Simulation summary

a-Nb0.6Si0.4O2.3 on 4H-SiC was studied in dielectric-dependent PBE0 (remark: a learned potential made the glass), where its calculated band-gap energy of the gate insulator equals 6.138 eV.
Within r2SCAN+rVV10, a film of RuO2(110) (P42/mnm) on NbN(100) (Fm-3m) is found to have an ideal work of separation (W_sep) of 3.02 J/m², a shortest distance across the interface of 1.85 Å and a ΔΦ (RuO2 relative to NbN) of 2.24 eV.
Within r2SCAN, a crystalline Nb3Mo gate electrode on a-Al2O3, interfacial oxygen 7 nm⁻² (remark: a learned potential made the glass; this method failed its lab check) is found to have an eWF of 3.953 eV.
Within r2SCAN+rVV10, Cmcm ScSi(111) on I41/amd ZrSiO4(110) (remark: this method failed a lab check: work of separation) is found to have an ideal work of separation (W_sep) of 1.05 J/m².
a film of Mo2N(001) (I41/amd) on BN(0001) (P63/mmc) was studied in r2SCAN+rVV10, where its shortest distance across the interface equals 2.37 Å and its dipole potential step across the interface equals 0.85 eV.
Within r2SCAN, a Rh3Fe gate electrode on a-SiO2 (remark: a learned potential made the glass) is found to have an eWF of 4.599 eV, a vacuum work function of the separated metal slab of 4.746 eV and a work of adhesion Wad for rigid separation of 0.685 J/m².
Within r2SCAN+rVV10, CuAu(101) on tetragonal zirconia-structured ZrO2(001) is found to have an interlayer distance at the interface of 2.08 Å.
Within r2SCAN+rVV10, Im-3m Mo(110) on R3m InGaZnO4(11-20) is found to have a shortest distance across the interface of 1.95 Å and a dipole potential step across the interface of 0.67 eV.
Within r2SCAN+rVV10, a film of CuGaSe2(101) (I-42d) on InN(11-20) (P63mc) is found to have an ideal work of separation (W_sep) of 1.10 J/m², a shortest distance across the interface of 1.88 Å and a dipole potential step across the interface of 0.13 eV.
Within r2SCAN, Zn in Pt at 650 K is found to have a ΔG_seg (bulk → GB) of 0.086 eV, an E_seg at the most stable site of -0.097 eV and a solute misfit volume of -1.954 Å³.
a film of NbB2(0001) (P6/mmm) on SiGe(110) (F-43m) was studied in r2SCAN+rVV10, where its shortest distance across the interface equals 2.54 Å and its dipole potential step across the interface equals -0.34 eV.
a film of MgAg(110) (Pm-3m) on BaTiO3(010) (Amm2) was studied in r2SCAN+rVV10 (remark: this method failed a lab check: work of separation), where its ideal work of separation (W_sep) equals 1.46 J/m².
a film of ZrSiO4(110) (I41/amd) on Fe(110) (Im-3m) was studied in r2SCAN+rVV10 (remark: this method missed its lab check), where its film's out-of-plane static permittivity equals 12.4.
a film of CoSi(110) (P213) on InP(110) (F-43m) was studied in r2SCAN+rVV10, where its shortest distance across the interface equals 2.21 Å and its dipole potential step across the interface equals 0.49 eV.
Cu3Au(111) on BaF2(110) was studied in r2SCAN+rVV10 with HSE06 band edges, where its Schottky barrier to the conduction band equals 3.54 eV.
Within r2SCAN, 4H-SiC(000-1) covered by VRh is found to have an interface energy per unit area of 0.75 J/m².